{"compound": "cubic TbGa₃", "space_group": "Pm-3m", "method": "r2SCAN meta-GGA", "field gradient Vzz (Tb) [×10²¹ V/m²]": 0.00, "field gradient Vzz (Ga) [×10²¹ V/m²]": 7.40, "field gradient's asymmetry (Ga)": 0.00, "quadrupole coupling size (Ga) [MHz]": 30.6, "highest NQR line (Ga) [MHz]": 15.3}
{"compound": "Sr2RhIrGe2", "space_group": "Ibam", "method": "r2SCAN+rVV10", "field gradient Vzz (Ge) [×10²¹ V/m²]": 1.97, "field gradient's asymmetry (Ge)": 0.35, "quadrupole coupling size (Ge) [MHz]": 9.33, "highest NQR line (Ge) [MHz]": 1.54}
{"compound": "trigonal SrGaSnH", "space_group": "P3m1", "method": "r2SCAN meta-GGA", "field gradient Vzz (Sr) [×10²¹ V/m²]": 2.57, "field gradient's asymmetry (Sr)": 0.00, "quadrupole coupling size (Sr) [MHz]": 19.0, "highest NQR line (Sr) [MHz]": 3.16, "field gradient Vzz (Ga) [×10²¹ V/m²]": 3.68, "field gradient's asymmetry (Ga)": 0.00}
{"compound": "orthorhombic Na₃Ca₂EuBiSb₂", "space_group": "Amm2", "method": "r2SCAN+rVV10", "field gradient Vzz (Sb) [×10²¹ V/m²]": -2.58, "field gradient's asymmetry (Sb)": 0.34, "quadrupole coupling size (Sb) [MHz]": 33.9, "highest NQR line (Sb) [MHz]": 9.96}
{"compound": "trigonal KCeCoF₆", "space_group": "P-31c", "method": "r2SCAN+U", "field gradient Vzz (K) [×10²¹ V/m²]": 0.079, "field gradient's asymmetry (K)": 0.00, "quadrupole coupling size (K) [MHz]": 0.116, "highest NQR line (K) [MHz]": 0.058, "field gradient Vzz (Co) [×10²¹ V/m²]": 9.50, "field gradient's asymmetry (Co)": 0.00}
{"compound": "monoclinic Fe₂Rh₃Ir₄", "space_group": "C2/m", "method": "r2SCAN meta-GGA", "field gradient Vzz (Fe) [×10²¹ V/m²]": -2.31, "field gradient's asymmetry (Fe)": 0.70}
{"compound": "tetragonal Zr₂NbFe₅B₂", "space_group": "P4/mbm", "method": "r2SCAN meta-GGA", "field gradient Vzz (Zr) [×10²¹ V/m²]": 7.62, "field gradient's asymmetry (Zr)": 0.33, "quadrupole coupling size (Zr) [MHz]": 32.4, "highest NQR line (Zr) [MHz]": 9.54, "field gradient Vzz (Nb) [×10²¹ V/m²]": -0.72, "field gradient's asymmetry (Nb)": 0.00}
{"compound": "Cs2ZrF6", "space_group": "P-3m1", "method": "r2SCAN meta-GGA", "field gradient Vzz (Cs) [×10²¹ V/m²]": -1.11, "field gradient's asymmetry (Cs)": 0.00, "quadrupole coupling size (Cs) [MHz]": 0.092, "highest NQR line (Cs) [MHz]": 0.020, "field gradient Vzz (Zr) [×10²¹ V/m²]": 4.25, "field gradient's asymmetry (Zr)": 0.00}
{"compound": "CaB2O4", "space_group": "Cc", "method": "r2SCAN meta-GGA", "field gradient Vzz (Ca) [×10²¹ V/m²]": -2.85, "field gradient's asymmetry (Ca)": 0.59, "quadrupole coupling size (Ca) [MHz]": 2.81, "highest NQR line (Ca) [MHz]": 0.580}
{"compound": "orthorhombic TaNbB", "space_group": "Cmcm", "method": "r2SCAN meta-GGA", "field gradient Vzz (Ta) [×10²¹ V/m²]": -5.19, "field gradient's asymmetry (Ta)": 0.16, "quadrupole coupling size (Ta) [MHz]": 398, "highest NQR line (Ta) [MHz]": 85.1, "field gradient Vzz (Nb) [×10²¹ V/m²]": 2.85, "field gradient's asymmetry (Nb)": 0.01}
{"compound": "CaPd4AuSn2", "space_group": "R-3m", "method": "r2SCAN meta-GGA", "field gradient Vzz (Ca) [×10²¹ V/m²]": -0.64, "field gradient's asymmetry (Ca)": 0.00, "quadrupole coupling size (Ca) [MHz]": 0.627, "highest NQR line (Ca) [MHz]": 0.134, "field gradient Vzz (Sn) [×10²¹ V/m²]": 6.59, "field gradient's asymmetry (Sn)": 0.00}
{"compound": "Sc4CoCu2", "space_group": "Cmmm", "method": "r2SCAN meta-GGA", "field gradient Vzz (Co) [×10²¹ V/m²]": 0.87, "field gradient's asymmetry (Co)": 0.24, "quadrupole coupling size (Co) [MHz]": 8.84, "highest NQR line (Co) [MHz]": 1.88, "field gradient Vzz (Cu) [×10²¹ V/m²]": 1.73, "field gradient's asymmetry (Cu)": 0.39}
{"compound": "La8Ni2Ru", "space_group": "C2/m", "method": "r2SCAN meta-GGA", "field gradient Vzz (Ni) [×10²¹ V/m²]": 6.95, "field gradient's asymmetry (Ni)": 0.73, "quadrupole coupling size (Ni) [MHz]": 27.2, "highest NQR line (Ni) [MHz]": 14.8, "field gradient Vzz (Ru) [×10²¹ V/m²]": -2.17, "field gradient's asymmetry (Ru)": 0.50}
{"compound": "orthorhombic MnPd₃Au₂", "space_group": "Cmmm", "method": "r2SCAN meta-GGA", "field gradient Vzz (Mn) [×10²¹ V/m²]": -0.68, "field gradient's asymmetry (Mn)": 0.41, "quadrupole coupling size (Mn) [MHz]": 5.42, "highest NQR line (Mn) [MHz]": 1.58}
{"compound": "monoclinic Ca₂MgPt₂Al₃", "space_group": "Cm", "method": "r2SCAN meta-GGA", "field gradient Vzz (Mg) [×10²¹ V/m²]": 1.85, "field gradient's asymmetry (Mg)": 0.30, "quadrupole coupling size (Mg) [MHz]": 8.88, "highest NQR line (Mg) [MHz]": 2.62}
{"compound": "trigonal NaCaBiBr₆", "space_group": "P-31c", "method": "r2SCAN+rVV10", "field gradient Vzz (Br) [×10²¹ V/m²]": 20.4, "field gradient's asymmetry (Br)": 0.68, "quadrupole coupling size (Br) [MHz]": 152, "highest NQR line (Br) [MHz]": 81.7}
{"compound": "tetragonal Ti₅NbRh₂", "space_group": "I4/mmm", "method": "r2SCAN meta-GGA", "field gradient Vzz (Nb) [×10²¹ V/m²]": -4.53, "field gradient's asymmetry (Nb)": 0.09, "quadrupole coupling size (Nb) [MHz]": 35.1, "highest NQR line (Nb) [MHz]": 5.84, "field gradient Vzz (Rh) [×10²¹ V/m²]": 9.20, "field gradient's asymmetry (Rh)": 0.32}
{"compound": "monoclinic Cs₂Pt(CO₃)₂", "space_group": "C2/m", "method": "r2SCAN meta-GGA", "field gradient Vzz (Cs) [×10²¹ V/m²]": -2.57, "field gradient's asymmetry (Cs)": 0.14, "quadrupole coupling size (Cs) [MHz]": 0.213, "highest NQR line (Cs) [MHz]": 0.046, "field gradient Vzz (C) [×10²¹ V/m²]": 2.87, "field gradient's asymmetry (C)": 0.45}
{"compound": "Tl3Ce2CrSe6", "space_group": "C2/m", "method": "r2SCAN+rVV10", "field gradient Vzz (Cr) [×10²¹ V/m²]": 1.21, "field gradient's asymmetry (Cr)": 0.91, "quadrupole coupling size (Cr) [MHz]": 4.39, "highest NQR line (Cr) [MHz]": 2.48}
{"compound": "monoclinic Ti₄Zn₂In₅", "space_group": "P2/m", "method": "r2SCAN meta-GGA", "field gradient Vzz (Zn) [×10²¹ V/m²]": -2.05, "field gradient's asymmetry (Zn)": 0.39, "quadrupole coupling size (Zn) [MHz]": 6.05, "highest NQR line (Zn) [MHz]": 1.76}
{"compound": "orthorhombic La₂Ir₃Al₉", "space_group": "Cmcm", "method": "r2SCAN meta-GGA", "field gradient Vzz (La) [×10²¹ V/m²]": -1.97, "field gradient's asymmetry (La)": 0.66, "quadrupole coupling size (La) [MHz]": 9.79, "highest NQR line (La) [MHz]": 2.00}
{"compound": "TlCrHfSe4", "space_group": "P2/m", "method": "r2SCAN+rVV10", "field gradient Vzz (Tl) [×10²¹ V/m²]": -11.1, "field gradient's asymmetry (Tl)": 0.40, "field gradient Vzz (Cr) [×10²¹ V/m²]": 1.07, "field gradient's asymmetry (Cr)": 0.49, "quadrupole coupling size (Cr) [MHz]": 3.89, "highest NQR line (Cr) [MHz]": 2.02}
{"compound": "trigonal actinium oxide (Ac₂O₃)", "space_group": "P-3m1", "method": "r2SCAN meta-GGA", "field gradient Vzz (Ac) [×10²¹ V/m²]": 25.7, "field gradient's asymmetry (Ac)": 0.00}
{"compound": "monoclinic Ba₂CuMoO₆", "space_group": "C2", "method": "r2SCAN+U", "field gradient Vzz (Cu) [×10²¹ V/m²]": -18.2, "field gradient's asymmetry (Cu)": 0.08, "quadrupole coupling size (Cu) [MHz]": 96.7, "highest NQR line (Cu) [MHz]": 48.4}